Calculated properties

Q: What does r2SCAN meta-GGA give for BeZn4Se3Te2 in Imm2 (-1.5% uniaxial strain along [010])?
A: The longest center-to-vertex distance in the Zn coordination polyhedron is 2.603 Å and the strain averaged over the two transverse directions is 0.406 %.